The complex formed by boron replacing silicon and hydrogen in an interstitial position in sinoite (Si2N2O) (q = -1, S = 1/2, approximately C1 symmetry) was studied in PBEsol on HSE06 geometries (remark: this charge is never the stable one), where its sum of B atomic spin populations equals 0.00 electrons, its sum of H atomic spin populations equals 0.82 electrons, its sum of N atomic spin populations equals 0.10 electrons, its sum of O atomic spin populations equals 0.07 electrons and its sum of Si atomic spin populations equals 0.01 electrons.